Simulation summary

## hafnium nitride (No. 225), fluorine diffusing interstitially
DFT (r2SCAN) results
remark: not checked against measurements
3D migration energy barrier Em without zero-point correction: 1.87 eV
migration energy for three-dimensional diffusion including zero-point energy: 1.84 eV

## nickel monoaluminide (No. 221), nitrogen diffusing interstitially
PBEsol on rescaled r2SCAN geometries results
remark: not checked against measurements
3D migration energy barrier Em without zero-point correction: 0.45 eV
ZPE-corrected 3D migration barrier (ZPE from r2SCAN): 0.44 eV

## AlTi2C (No. 194), oxygen diffusing interstitially
r2SCAN+rVV10 on rescaled r2SCAN geometries results
remark: not checked against measurements; reaching this path from the most stable site may cost more
3D migration energy barrier Em without zero-point correction: 4.58 eV
ZPE-corrected 3D migration barrier (ZPE from r2SCAN): 4.59 eV